[PET-MAD-S 1.6 (machine-learned potential)] vanadium tin selenide VSnSe4, two-dimensional structure: formation energy per atom = -0.5 eV per atom
[SCAN] Al3PBiSb [#156]: formation energy per atom = -0.2 eV per atom